{"formula": "spinel MgRh₂O₄", "xc": "DD-r2SCANH with spin-orbit coupling", "computed electronic band gap [eV]": 3.3}
{"formula": "GST124", "sg": "R3m", "xc": "HSE", "computed electronic band gap [eV]": 0.4}